Simulation summary

Within r2SCAN+rVV10 with HSE06 band edges, hydrogen at an interstitial site (Hᵢ) in cubic PaRbS₃ in Pm3̄m (in the growth that favours it most) is found to have a defect formation enthalpy with the Fermi energy at midgap of 1.24 eV.